Calculated properties

- NaLiTa2S6 in Cmmm: LDA density of states within about 0.2 eV of the Fermi level 0.215 states/eV per atom